Q: What does r2SCAN give for NiPt2Cu (space group #166)?
A: The nickel site moment is 1.04 Bohr magnetons, the platinum site moment is 0.16 Bohr magnetons and the copper site moment is 0.03 Bohr magnetons.

Task: estimate the r2SCAN result for CuMnSe4 (space group #14).
Answer: copper site moment -0.14 Bohr magnetons and manganese site moment 4.20 Bohr magnetons

Task: estimate the r²SCAN+U result for NiRhAsO6 (space group #163).
Answer: nickel site moment 1.69 Bohr magnetons, rhodium site moment -0.70 Bohr magnetons and oxygen site moment -0.14 Bohr magnetons

Q: What does r2SCAN give for Sr5Rh2Sb (space group #140)?
A: The antimony site moment is 0.04 Bohr magnetons.

Q: What does r²SCAN+rVV10 give for Ba3AlO (space group Pm-3m)?
A: The aluminum site moment is 0.31 Bohr magnetons.

Task: estimate the r²SCAN+rVV10 result for CsAgCuCl4 (space group #11).
Answer: silver site moment 0.12 Bohr magnetons and copper site moment 0.52 Bohr magnetons

Q: What does r2SCAN give for CuCoMn4S8 (space group #216)?
A: The copper site moment is -0.18 Bohr magnetons, the cobalt site moment is -2.15 Bohr magnetons and the manganese site moment is 3.62 Bohr magnetons.

Task: estimate the r2SCAN result for Rb2PuO3 (space group #12).
Answer: plutonium site moment 3.63 Bohr magnetons